r2SCAN run on Mo2N3 (space group P6_3/mcm, no. 193) finished: G-modulus = 198 GPa, E = 492 GPa